First-principles data

CaCoGe in C2/m, at 6 GPa by hybrid DFT (HSE06) → transverse speed of sound in a polycrystal 2.887 km/s, elastic Debye temperature 363.8 K
cubic AgCuSnY in F-43m, cubic by MACE-MPA-0 (machine-learned potential) → lowest optical phonon at the zone centre (negative if imaginary) 79.95 cm⁻¹
trigonal zinc fluorotitanate in P-31c, trigonal by DFT (LDA) → volume 10.9 Å³/atom
rhombohedral LiO6Pb2Ti in R3, rhombohedral by SevenNet-0 (machine-learned potential) → formation energy -1.75 eV/atom
monoclinic AsCl3Hg3 in Pm, monoclinic by DD-RSH-CAM → computed band gap 1.73 eV
rhombohedral manganese(II) hexafluorotitanate in R-3, rhombohedral by DFT-PBEsol → net magnetic moment 0.62 μB/atom
orthorhombic IrSn4 in Ccce, orthorhombic, under uniaxial strain of -2% in the [001] direction by DFT (r2SCAN) → uniaxial stress, positive in tension -2.332 GPa
orthorhombic MoSi4Ta2Ti in Pmm2, orthorhombic, uniaxial ε_[010] = +1%, ε⊥ = 0 by hybrid DFT (HSE06) → computed band gap 0.00 eV
cubic BiPtTb in F-43m, cubic, constrained to the TbPtSb lattice by LDA (VWN) → density of states within about 0.2 eV of the Fermi level 3.667 states/eV per atom, mean Fermi velocity 0.275 10⁵ m/s, spin polarisation near the Fermi level -98.35 %, largest spin moment on one atom 5.891 μB
tetragonal Bi2Cr2Ra in I4/mmm, tetragonal, under an applied pressure of 1.5 GPa by DFT (r2SCAN) → volume 29.2 Å³/atom
rhombohedral AgIn3Ni8 in R3m, rhombohedral, under an applied pressure of 2.5 GPa by DFT (r2SCAN) → lattice constant a 4.812 Å, lattice constant c 23.57 Å, density 9.716 g/cm³, mean distance to the nearest neighbour 2.522 Å, shortest distance from Ag to its first shell of neighbours 2.794 Å, longest distance from Ag to its first shell of neighbours 2.901 Å
tetragonal Ni5Pt3 in I-4m2, tetragonal by EAM (force field) (remark: without LO-TO splitting) → highest zone-center phonon frequency 267 cm-1
C6H8N3O5Re in P-1, at 6 GPa by DD-r2SCANH → computed smallest direct gap 5.262 eV
monoclinic AgBrGa2S3 in Cm, monoclinic, constrained to the AgGa2S3I lattice by DD-r2SCANH → computed band gap 2.88 eV
tetragonal GeLaMn in P4/nmm, tetragonal, under uniaxial strain of +1% in the [001] direction by DFT (LDA) → net magnetic moment 0.52 μB/atom
triclinic Al3Ga2InN6 in P1, triclinic by WC (remark: doubtful: it includes the strain energy of another functional's geometry) → formation energy -0.91 eV/atom
Zn5CdSnO8 in Immm by DFT-PBEsol → volume 11.2 Å³/atom
monoclinic ordered Zr0.25Ti0.75Si0.75Ge0.25 in Pm, monoclinic, +5.4% [100]/[010] shear strain by vdW-DF3-opt1 → density of states within about 0.2 eV of the Fermi level 0.405 states/eV per atom
CdBe4S3Te2 in Imm2, +1.12% shear strain between [001] and [100] by LAK → computed smallest direct gap 1.925 eV
LaPb2TaO6 in I4/m by DFT (r2SCAN) → lowest optical phonon at the zone centre (negative if imaginary) -135.9 cm⁻¹
orthorhombic BiSc2Se in Pmmn, orthorhombic by PET-MAD-S 1.6 (machine-learned potential) → lowest optical phonon at the zone centre (negative if imaginary) 16.67 cm⁻¹
Rh4NiPtZn6 in I4/mmm by DFT (r2SCAN) → density of states within about 0.4 eV of the Fermi level 0.521 states/eV per atom
triclinic C2NOZr4 in P-1, triclinic by SevenNet-l3i5 (machine-learned potential) → transverse speed of sound in a polycrystal 3.982 km/s, elastic Debye temperature 567.1 K
monoclinic Ge3PbSSe3 in Cm, monoclinic, under uniaxial strain of -0.75% in the [010] direction by DFT-PBEsol → energy relative to the unstrained cell 0.304 meV/atom, uniaxial stress, positive in tension -0.556 GPa